Q: What does r2SCAN+rVV10 give for a substrate-free ZrO2 film 6 cation layers thick, cut parallel to the (100) plane of the cubic Fm-3m crystal (unpassivated, symmetry enforced) (remark: not checked against measurements; keeps its phase only while its symmetry is held)?
A: The specific surface energy (mean of both faces) is 2.68 J m-2, the energy above the bulk monoclinic (P21/c) polymorph is 856.8 meV per cation, the energy relative to the most stable structure found for this film is 354 meV per cation and the magnitude of the vacuum-level step across the film is 0.00 eV.

Task: estimate the LDA on r2SCAN+rVV10 geometries result for a slab model of the monoclinic Hf0.5Zr0.5O2 (111) surface (P21/c, free-standing, 3 cation layers) (alternating Hf and Zr planes, 4 H2O adsorbed per 49 Å² cell on each surface) (remark: the same calculation in r2SCAN+rVV10 missed its lab check).
Answer: specific surface energy (mean of both faces, relative to the crystal and free H2O at 0 K) -0.53 J m-2 and reaction energy per H2O taken up by the bare film (negative if exothermic) -1.597 eV

Q: What does r2SCAN+rVV10 give for isolated Hf atom on defective free-standing ML 1H-MoS2 (one V_S, upper S sublayer) (remark: this method missed its lab check)?
A: The adsorption energy at the most stable site, relative to the isolated atom (positive = bound) is 6.86 eV, the transition-state energy for penetration relative to the free atom is -1.78 eV, the ΔE at the most stable site vs. bulk Hf is -0.18 eV, the transition-state energy for passing through the sheet, relative to bulk Hf is 4.90 eV, the energy of the lowest-energy site referenced to the adatom on the pristine sheet is -4.07 eV and the transition-state energy for passing through the sheet, relative to an adatom on the pristine sheet is 1.01 eV.

Q: What does RPBE give for the Σ83 (735)[11-2] symmetric tilt grain boundary in fluorite CoSi2 (remark: not checked against measurements; may include another fault beside the boundary; a lower structure may exist; may depend on the cell's size)?
A: The grain-boundary energy, γ_GB is 0.979 J m-2.

Task: estimate the PBEsol ΔSCF on r2SCAN geometries result for an N atom (bonded to 5 Ti at 1.98 to 2.29 Å; 1.9 Å from the defect's centre; 0.7 Å into the electrode from the electrode's outer plane that the polarization points towards) at interstitial H (2.6 Å into the electrode from the electrode's outer plane that the polarization points towards) in a stack of orthorhombic Hf0.5Zr0.5O2 between TiN(111) electrodes with 5.6 more O per nm² (remark: atoms' shifts narrowly missed their lab check; one small model of the interface; the oxide has a head-to-head domain wall).
Answer: N 1s core-level shift relative to the same atom in the defect-free structure -0.42 eV, initial-state term of ΔE_B(N 1s) relative to the same atom in the defect-free model -0.22 eV and final-state term of ΔE_B(N 1s) relative to the same atom in the defect-free model -0.20 eV

Task: estimate the r2SCAN + Boltzmann transport with a constant relaxation time result for Au5Ba (space group No. 191) (after r2SCAN structural relaxation) (remark: this method missed its lab check on Hall coefficients for a constant mean free path; a component's sign depends on the scattering that is assumed; so anisotropic that a polycrystal's value can lie far from the mean).
Answer: ordinary Hall effect (OHE) coefficient in a weak a-axis magnetic field at 295 K (negative for electrons) 0.382 ×10⁻¹⁰ m³/C, low-field ordinary R_H (295 K, H ∥ c) -3.17 ×10⁻¹⁰ m³/C and orientation-averaged normal Hall coefficient at 295 K (low field, negative for n-type conduction) -0.803 ×10⁻¹⁰ m³/C

Q: What does DFT (r2SCAN) give for a Zn atom (bonded to 4 O; 3.21 Å from the defect) at an O vacancy holding one H (charge -1; as H on metal; the missing O was bonded to 3 In and 1 Zn; nearest metals Zn at 1.5 Å, Zn at 1.7 Å, Zn at 1.8 Å, Zn at 2.4 Å and Zn at 3.2 Å) in am-InGaZnO4 (remark: not checked against measurements; a learned potential made the glass; metals trap two of the electrons, and in HSE06 such forms are almost never as stable as charge +1; includes a lasting rearrangement of the glass; without the cell's charged background, about 0.2 eV higher per unit of positive charge; with the core hole its sign may differ)?
A: The Zn 1s BE shift (initial state only) vs. mean Zn BE of the defect-free film is -0.34 eV and the defect-induced initial-state shift in the Zn 1s binding energy of the same atom is 0.17 eV.

Q: What does optB88-vdW//r2SCAN+rVV10 give for the reaction C5H7O2* + H* → Hacac at a full inhibitor layer of acetylacetone (enol) (bound by Hacac + NH2* → C5H7O2* + NH3; 3.4 per nm²) on a-Si3N4 surface bearing 4.3 NH2 groups and 4.3 NH groups per nm² (lateral cell area: 1.16 nm²) (remark: r2SCAN+rVV10 missed its lab check on layers' densities and losses; its edge-sharing tetrahedra may be unusually reactive; one patch of a glass that a learned potential made; the product isn't quite the equation's; the slab has a lower form)?
A: The reaction energy including product desorption is 3.75 eV.

Task: estimate the transition-state theory on HSE06-D3(BJ)//r2SCAN+rVV10 result for the reaction O-H* + Hf(MeCp)2Me(OMe) → O-Hf(MeCp)2(OMe)* + CH4 (Hf(MeCp)2Me(OMe) = methoxo(methyl)bis(methylcyclopentadienyl)hafnium) at a full inhibitor layer of acetic acid (bound by AcOH + OH* → C2H3O2* + H2O; 6.7 per nm²), less one molecule per cell, on amorphous HfO2 with 6.7 OH/nm² (supercell area 1.19 nm², p_gas = 10 Pa) (remark: not checked against measurements; a lower path may exist; a spectator ligand has slipped on or left its metal; a surface atom is drawn up, over an unknown barrier; an unconfirmed saddle; one patch of a glass that a learned potential made; with estimated vibrations).
Answer: log10 of the forward rate constant from the adsorbed state (s⁻¹) at 250 °C -7.5

Q: What does HSE06-D3(BJ)//r2SCAN+rVV10 with a ωB97M-V cluster correction give for the etch step (*O)3ZrF + HCl(g) → (*O)2ZrClF···*OH (HCl adding across the Zr-O back bond; Zr in place of the reacting Si atom) on α-cristobalite SiO2(101) with 4.9 single silanols per nm² (1.63 nm² cell) (remark: r2SCAN+rVV10 missed its lab check on barriers; a lower adsorbed state, with the proton already passed, may exist)?
A: The activation energy from the adsorbed state is 0.36 eV.

Q: What does ωB97M-V//ωB97X-D3(BJ) give for the appearance of Cl⁺ from gaseous NbF3Cl2 under electron impact (co-products: NbF3Cl + 2 e⁻) (remark: not checked against measurements)?
A: The minimum energy thermochemically required for the reaction at 0 K is 16.33 eV.

Q: What does r2SCAN-D4//ωB97X-D3(BJ) give for the gas-phase dissociative ionization e⁻ + OPh → Ph⁺ + O + 2 e⁻ (parent molecule: phenoxyl radical) (remark: not checked against measurements)?
A: The minimum energy thermochemically required for the reaction at 0 K is 13.71 eV.

Q: What does r2SCAN-D4//ωB97X-D3(BJ) give for the gas-phase dissociation IrMe(CO)2 → Ir(CO)2 + CH3 (remark: not checked against measurements)?
A: The bond dissociation energy at 0 K is 2.37 eV.

Q: What does r2SCAN+rVV10 give for a Si-for-As substitution in α-As2Se3 (4e Wyckoff site, 3 Se neighbours, mean distance 2.42 Å)?
A: The net atomic charge of Si from Bader analysis, defect charge state +1 is 2.07 e, the net atomic charge of Si from Bader analysis, defect charge state 0 is 1.52 e and the net atomic charge of Si from Bader analysis, defect charge state -1 is 1.06 e.

Task: estimate the r2SCAN+rVV10 result for the reaction La(hfac)* + Cl* + Hhfac(g) → La(hfac)2* + HCl(g) at a top La atom (originally bonded to 8 Cl) on LaCl3 (10-10) (lateral cell area of 1.96 nm²) (remark: not checked against measurements).
Answer: reaction energy of ligand uptake -0.33 eV

Task: estimate the ωB97M-V//ωB97X-D3(BJ) result for the gas-phase reaction e + GeF(NH2)2 → NH2⁺ + GeF(NH2) + 2e (remark: not checked against measurements).
Answer: minimum energy thermochemically required for the reaction at 0 K 12.41 eV

Q: What does DFT (r2SCAN) give for a Si-for-In substitution in c-In2O3 (charge +1, S6 symmetry, local vibrational mode: the highest of 3 found about its light atoms, mostly of atoms other than the defect's Si) (remark: its lab check passed, but had no case like this; further local modes may be missing)?
A: The harmonic vibrational wavenumber is 666 cm-1.

Q: What does ωB97M-V without VV10//ωB97X-D3(BJ) give for gaseous AlCl (name: aluminium monochloride) (remark: not checked against measurements)?
A: The static isotropic electronic polarizability α_iso is 7.84 Å^3.

Measurements on Si (diamond, Fd-3m) find a defect level below the conduction band of 0.069 eV (for Bi, 300 K, donor).
Task: estimate the DFT (r2SCAN) result for substitutional Bi in Si (lowest formation energy configuration for each q) (remark: one charge would lose its carrier to a band).
Answer: (+/0) level relative to the valence band maximum 0.78 eV, shift per unit pressure of the (+1/0) defect level measured from the valence band edge, E_T − E_V -13 meV/GPa and pressure coefficient of the (+1/0) transition level relative to the conduction band, as depth below the CBM -5 meV/GPa

Q: What does ωB97M-V/SMD//B3LYP-D4 with 12 explicit outer waters give for the aqueous equilibrium H3P2O7⁻ ⇌ H2P2O7²⁻ + H⁺ (ligand, in any protonation state: pyrophosphate) (remark: the method's mean absolute error on like measurements is 1.1 log units; a species often fell apart among outer waters)?
A: The −log K_a at 25 °C is 2.3 and the Δ_rG⦵(25 °C) is 13.1 kJ/mol.

Q: What does harmonic transition-state theory on RPBE//rev-vdW-DF2 give for the surface reaction CH3CH_ads → CH3_ads + CH_ads over Mo(321)?
A: The log10(k_f/s⁻¹) at 200 °C is 4.8, the log10(k_f/s⁻¹) at 300 °C is 6.2, the log10(k_f/s⁻¹) at 400 °C is 7.3 and the log10 of the reverse rate coefficient in s⁻¹ per surface site at 300 °C, for unit coverages of the reacting species is -2.6.

Task: estimate the LAK on r2SCAN geometries result for a Zn atom (neighbours O at 1.96, 2.00 and 2.09 Å; H at 1.64 Å; nearest metal Zn at 2.81 Å; 1.64 Å from the defect) at an O vacancy holding one H (charge 0; as H on metal; the missing O was bonded to 1 In and 2 Zn; nearest metals Zn at 1.8 Å, Zn at 1.8 Å, In at 2.6 Å, Ga at 3.3 Å and Ga at 3.7 Å) in amorphous indium gallium zinc oxide with an atomic ratio of In:Ga:Zn = 1:2:1 (remark: a learned potential made the glass; this form is never the stable one in HSE06).
Answer: s-like net spin within the atom's PAW radius 0.011 electrons, α minus β p-electron population in the atom's PAW sphere 0.010 electrons and on-site d spin population (PAW sphere) 0.002 electrons

Q: What does DFT (r2SCAN) give for a Ga atom (bonded to 4 O; 3.92 Å from the defect) at an O vacancy holding one H (charge +1; as H on metal; the missing O was bonded to 3 Ga; nearest metals Ga at 2.0 Å, Ga at 2.2 Å, Ga at 2.7 Å, Ga at 3.0 Å and Ga at 3.3 Å) in indium gallium oxide (amorphous, 1 In per 5 Ga) (remark: such values missed their lab check; a learned potential made the glass; includes a lasting rearrangement of the glass)?
A: The ⁷¹Ga C_Q is 18.8 MHz and the quadrupole asymmetry parameter η is 0.50.

Task: estimate the optB88-vdW//rev-vdW-DF2 result for the reaction Sc(N(CH3)2)2* → Sc(N(CH3)2)* + N(CH3)2* on Al/Sc-terminated Al3Sc(111) (remark: the same calculation in rev-vdW-DF2 missed its lab check).
Answer: activation energy from the adsorbed reactant 1.03 eV

Q: What does rev-vdW-DF2 give for Al(CH3)2Cl/Ru(0001) (remark: this method missed its lab check; some starts fell apart, so it may be short-lived)?
A: The adsorption energy, with more negative values meaning stronger binding is -1.87 eV and the E_f (vs. Al(s), CH4(g), HCl(g), H2(g)) is -1.73 eV.

Task: estimate the DFT-PBEsol result for the Al–vacancy pair moving on the W sublattice in W (path: the lowest for long-range travel) (remark: this method missed its lab check).
Answer: lowest principal component of the activation elastic dipole tensor, transition state minus the orientation average of the ground state (positive if the crystal expands) -4.4 eV, middle principal value of the elastic dipole difference between the transition state and the orientational average of the ground state, positive for expansion 3.4 eV and ΔP_max, largest principal elastic dipole of the transition state after subtracting the orientation-averaged ground-state dipole (positive for dilatation of the crystal) 5.4 eV

Q: What does r2SCAN+rVV10 give for the reaction [C2H3O2]* + Hf(NMe2)4 → NMe2* + [C2H3O2]Hf(NMe2)3* (Hf(NMe2)4 = tetrakis(dimethylamido)hafnium) at a full inhibitor layer of acetic acid (bound by AcOH + OH* → C2H3O2* + H2O; 5.6 per nm²) on Cu2O(100) slab with 5.6 bridge-bonded OH per nm² (native Cu oxide model) (lateral cell area: 1.43 nm²) (remark: an unconfirmed saddle)?
A: The Bader charge of the reacting Cu atom at the transition state is 0.71 e, the Bader charge of the reacting O atom at the transition state is -1.23 e, the Bader charge of the reacting Hf atom at the transition state is 2.50 e and the Bader charge of the reacting N atom at the transition state is -1.23 e.

Q: What does ωB97M-V//PBE0-D3(BJ) give for the gas-phase reaction GaMe2(OH) → GaMe(OH) + Me (remark: not checked against measurements)?
A: The bond dissociation energy at 298 K (as an enthalpy) is 311.4 kJ/mol, the G(products) − G(reactants) at 298 K and 1 bar is 266 kJ/mol, the G(products) − G(reactants) at 500 K and 1 bar is 233 kJ/mol and the G(products) − G(reactants) at 700 K and 1 bar is 201 kJ/mol.

Task: estimate the DFT-PBEsol result for CGe3Mo5 (space group No. 193) (after r2SCAN structural relaxation).
Answer: ρ₀λ product along a (constant mean free path approximation) 21.7 ×10⁻¹⁶ Ω m², ρ₀λ product along c (constant mean free path approximation) 9.36 ×10⁻¹⁶ Ω m² and product of bulk resistivity and electron mean free path ρ_0λ (constant λ, conductivity averaged over directions) 15.1 ×10⁻¹⁶ Ω m²

Q: What does rev-vdW-DF2 give for the reaction Rh(CH2CHCHCH2)Cp(g) + 9 O2(g) → Rh(s) + 9 CO2(g) + 11/2 H2(g) (remark: this method missed its lab check, putting depositions too far uphill)?
A: The electronic energy change of the reaction, ΔE is -36.70 eV, the reaction Gibbs energy at 200 °C with all gaseous species at partial pressures of 1 bar is -39.66 eV, the reaction Gibbs energy at 300 °C with all gaseous species at partial pressures of 1 bar is -40.13 eV and the reaction Gibbs energy at 400 °C with all gaseous species at partial pressures of 1 bar is -40.63 eV.

Task: estimate the r2SCAN+rVV10 result for S(ads) on bare TiN(100), atomic adsorption (adsorbate loading of 0.86 per nm²) (remark: a bond of the surface opens).
Answer: net Bader charge of the adsorbate -0.92 e, ΔWF on adsorption 1.23 eV and absolute value of the Hirshfeld magnetic moment on the adsorbate 0.00 μB

Q: What does B2GP-PLYP-D3(BJ)//ωB97X-D3(BJ) give for the gas-phase dissociative electron attachment e⁻ + AuMe(N2) → AuMe⁻ + N2 (remark: not checked against measurements)?
A: The minimum energy thermochemically required for the reaction at 0 K is 0.08 eV.